1. PbTiO3 in P4mm, +3% biaxial strain in the (001) plane: PBEsol energy relative to the unstrained cell 13.14 meV/atom, mean in-plane stress, positive in tension 6.166 GPa
2. LaHg in R3̄m: WC density of states within about 0.4 eV of the Fermi level 1.167 states/eV per atom